First-principles data

DFT (r2SCAN) predicts that KNaGdNbO5 in P4/nmm has an average volume of potassium atoms by Bader partitioning of 19.9 Å³, an average volume of sodium atoms by Bader partitioning of 8.0 Å³, an average volume of gadolinium atoms by Bader partitioning of 14.3 Å³, an average volume of niobium atoms by Bader partitioning of 10.2 Å³ and an average volume of oxygen atoms by Bader partitioning of 15.8 Å³.
DFT (r2SCAN) predicts that BiY4Zn in F-43m has an average volume of yttrium atoms by Bader partitioning of 22.5 Å³, an average volume of zinc atoms by Bader partitioning of 36.9 Å³ and an average volume of bismuth atoms by Bader partitioning of 42.8 Å³.
DFT (r2SCAN) predicts that Ag2P2Sr in I4/mmm has an average volume of strontium atoms by Bader partitioning of 18.3 Å³, an average volume of silver atoms by Bader partitioning of 19.3 Å³ and an average volume of phosphorus atoms by Bader partitioning of 21.9 Å³.
r2SCAN+rVV10 predicts that Au2PRb4Sb in Amm2 has an average volume of rubidium atoms by Bader partitioning of 29.8 Å³, an average volume of gold atoms by Bader partitioning of 34.1 Å³, an average volume of antimony atoms by Bader partitioning of 45.8 Å³ and an average volume of phosphorus atoms by Bader partitioning of 35.9 Å³.
r2SCAN+U predicts that Cl6HgNpRb2 in R3 has an average volume of rubidium atoms by Bader partitioning of 29.5 Å³, an average volume of mercury atoms by Bader partitioning of 48.0 Å³, an average volume of neptunium atoms by Bader partitioning of 18.4 Å³ and an average volume of chlorine atoms by Bader partitioning of 35.7 Å³.
DFT (r2SCAN) gives La2Pd6Si3 in P-62m an average volume of lanthanum atoms by Bader partitioning of 20.4 Å³, an average volume of palladium atoms by Bader partitioning of 20.0 Å³ and an average volume of silicon atoms by Bader partitioning of 14.9 Å³.
DFT (r2SCAN) predicts that AlAuCuTi in F-43m has an average volume of titanium atoms by Bader partitioning of 10.1 Å³, an average volume of copper atoms by Bader partitioning of 16.0 Å³, an average volume of gold atoms by Bader partitioning of 25.6 Å³ and an average volume of aluminum atoms by Bader partitioning of 8.4 Å³.
DFT (r2SCAN) gives FeLaSn3 in I4mm an average volume of lanthanum atoms by Bader partitioning of 24.7 Å³, an average volume of iron atoms by Bader partitioning of 16.2 Å³ and an average volume of tin atoms by Bader partitioning of 27.8 Å³.
r2SCAN+rVV10 predicts that Cl2I2PdRb2 in Pmm2 has an average volume of rubidium atoms by Bader partitioning of 28.0 Å³, an average volume of palladium atoms by Bader partitioning of 24.3 Å³, an average volume of iodine atoms by Bader partitioning of 47.6 Å³ and an average volume of chlorine atoms by Bader partitioning of 32.7 Å³.
r2SCAN+rVV10 predicts that MnSSe in R3m has an average volume of manganese atoms by Bader partitioning of 9.4 Å³, an average volume of selenium atoms by Bader partitioning of 26.1 Å³ and an average volume of sulfur atoms by Bader partitioning of 24.2 Å³.
DFT (r2SCAN) gives V2RhIr9 in P4/mmm an average volume of vanadium atoms by Bader partitioning of 8.4 Å³, an average volume of rhodium atoms by Bader partitioning of 12.8 Å³ and an average volume of iridium atoms by Bader partitioning of 15.3 Å³.
DFT (r2SCAN) predicts that O6Ra2ReZn in Fm-3m has an average volume of radium atoms by Bader partitioning of 23.4 Å³, an average volume of zinc atoms by Bader partitioning of 9.2 Å³, an average volume of rhenium atoms by Bader partitioning of 9.3 Å³ and an average volume of oxygen atoms by Bader partitioning of 12.3 Å³.
DFT (r2SCAN) gives CoRu3Al4 in I4/mmm an average volume of cobalt atoms by Bader partitioning of 16.0 Å³, an average volume of ruthenium atoms by Bader partitioning of 22.3 Å³ and an average volume of aluminum atoms by Bader partitioning of 5.0 Å³.
r2SCAN+rVV10 gives Mg4SSe2Te in P-4m2 an average volume of magnesium atoms by Bader partitioning of 6.9 Å³, an average volume of tellurium atoms by Bader partitioning of 55.0 Å³, an average volume of selenium atoms by Bader partitioning of 45.6 Å³ and an average volume of sulfur atoms by Bader partitioning of 40.3 Å³.
DFT (r2SCAN) gives Cu5Zn in Amm2 an average volume of copper atoms by Bader partitioning of 11.8 Å³ and an average volume of zinc atoms by Bader partitioning of 11.7 Å³.
r2SCAN+rVV10 gives Br8CeNa2Sr in P2/m an average volume of sodium atoms by Bader partitioning of 9.8 Å³, an average volume of strontium atoms by Bader partitioning of 19.8 Å³, an average volume of cerium atoms by Bader partitioning of 18.8 Å³ and an average volume of bromine atoms by Bader partitioning of 42.5 Å³.